Computed values

(110)-oriented Hf2Nb2Zn surface (I4/mmm, No. 139), 4.7 Å thick by vdW-DF2 → work function 3.95 eV
(100)-oriented ordered Mg0.5Zn0.5O surface (P-4m2, No. 115), 8.1 Å thick by PBEsol+D3(BJ) → theoretical band gap 1.88 eV [expt.: Mg0.5Zn0.5O (alloy): band gap 4.5 eV (film)]
(100)-oriented ordered W0.75Mo0.25 surface (I4/mmm, No. 139), 6.7 Å thick by DFT-r2SCAN → surface energy 3.49 J/m2
MnIr4 (I4/m) by DFT-r2SCAN (remark: not the ground state) → volume 14.1 Å³/atom
Fe9Mn7 (Pm-3m, No. 221), chromium on the iron site (next to 8 Fe), 1-in-18 replacement by DFT-PBEsol → lattice constant a 5.553 Å, mean distance from the doped site to its 8 nearest neighbours 2.403 Å, change in volume per atom 0.160 %
HfZrTi2Cu4Si8 (I4mm) by PET-OMAD-S (machine-learned potential) → transverse speed of sound in a polycrystal 3.611 km/s, elastic Debye temperature 493.1 K
wurtzite MgSe (P63mc), C substituting for Se, 1 in 24 by N12-SX → theoretical widest gap near the Fermi level 1.639 eV, theoretical gap between filled and empty levels 1.543 eV, net spin moment of the cell 2 μB [expt.: undoped MgSe (zincblende, F-43m): band gap 4.0 eV]
ScZn2Zr (Fm-3m, No. 225) by HSE12s+SOC → density of states within about 0.2 eV of the Fermi level 0.654 states/eV per atom, mean Fermi velocity 3.308 10⁵ m/s